First-principles data

Within DFT-r2SCAN, orthorhombic AgSn2Se3 (Immm) is found to have a single-crystal elastic constant C11 of 90.9 GPa, a single-crystal elastic constant C12 of 37.3 GPa, a single-crystal elastic constant C13 of 51.4 GPa, a single-crystal elastic constant C22 of 124 GPa, a single-crystal elastic constant C23 of 37.5 GPa and a single-crystal elastic constant C33 of 84.2 GPa.

hexagonal HfNiGa (P-62m) was studied in DFT-r2SCAN, where its single-crystal elastic constant C11 equals 280 GPa, its single-crystal elastic constant C12 equals 86.5 GPa, its single-crystal elastic constant C13 equals 127 GPa, its single-crystal elastic constant C33 equals 228 GPa and its single-crystal elastic constant C44 equals 118 GPa.

VNi2 (Cmcm) was studied in DFT-r2SCAN, where its single-crystal elastic constant C11 equals 290 GPa, its single-crystal elastic constant C12 equals 187 GPa, its single-crystal elastic constant C13 equals 200 GPa, its single-crystal elastic constant C22 equals 303 GPa, its single-crystal elastic constant C23 equals 176 GPa and its single-crystal elastic constant C33 equals 286 GPa.

Within DFT-r2SCAN, SrLaN2 (C2/m) is found to have a single-crystal elastic constant C44 of 33.7 GPa, a single-crystal elastic constant C55 of 57.5 GPa, a single-crystal elastic constant C66 of 28.3 GPa, a single-crystal elastic constant C15 of 22.0 GPa, a single-crystal elastic constant C25 of -0.3 GPa and a single-crystal elastic constant C35 of 42.8 GPa.

monoclinic Sr2In5Sn4 (C2/m) was studied in DFT-r2SCAN, where its single-crystal elastic constant C11 equals 55.6 GPa, its single-crystal elastic constant C12 equals 33.3 GPa, its single-crystal elastic constant C13 equals 35.2 GPa, its single-crystal elastic constant C22 equals 60.3 GPa, its single-crystal elastic constant C23 equals 25.1 GPa and its single-crystal elastic constant C33 equals 58.9 GPa.

Within r2SCAN+rVV10, C24H26N4O6S2 (P-1) is found to have a single-crystal elastic constant C45 of 4.5 GPa, a single-crystal elastic constant C46 of -4.2 GPa and a single-crystal elastic constant C56 of -4.0 GPa.

CsTmCdTe3 (Cmcm) was studied in r2SCAN+rVV10, where its single-crystal elastic constant C44 equals 9.7 GPa, its single-crystal elastic constant C55 equals 18.7 GPa and its single-crystal elastic constant C66 equals 14.8 GPa.

BaSr2Te3 (P-3m1) was studied in r2SCAN+rVV10, where its single-crystal elastic constant C11 equals 61.7 GPa, its single-crystal elastic constant C12 equals 17.9 GPa, its single-crystal elastic constant C13 equals 25.5 GPa, its single-crystal elastic constant C33 equals 55.0 GPa, its single-crystal elastic constant C44 equals 29.9 GPa and its single-crystal elastic constant C14 equals 10.8 GPa.

Within r2SCAN+rVV10, monoclinic C4H2N5NaO (P2_1/c) is found to have a single-crystal elastic constant C44 of 6.6 GPa, a single-crystal elastic constant C55 of 5.2 GPa, a single-crystal elastic constant C66 of 5.0 GPa, a single-crystal elastic constant C15 of -0.3 GPa, a single-crystal elastic constant C25 of 1.2 GPa and a single-crystal elastic constant C35 of -11.4 GPa.

Within DFT-r2SCAN, triclinic ordered Zn2Ga2.5Al0.5 (P-1) is found to have a single-crystal elastic constant C11 of 103 GPa, a single-crystal elastic constant C12 of 55.1 GPa, a single-crystal elastic constant C13 of 51.9 GPa, a single-crystal elastic constant C22 of 90.6 GPa, a single-crystal elastic constant C23 of 52.2 GPa and a single-crystal elastic constant C33 of 109 GPa.

Dy6Co2Ga (Immm) was studied in DFT-r2SCAN, where its single-crystal elastic constant C44 equals 30.2 GPa, its single-crystal elastic constant C55 equals 25.9 GPa and its single-crystal elastic constant C66 equals 29.7 GPa.

monoclinic Sc6As5Te (C2/m) was studied in DFT-r2SCAN, where its single-crystal elastic constant C46 equals 16.5 GPa.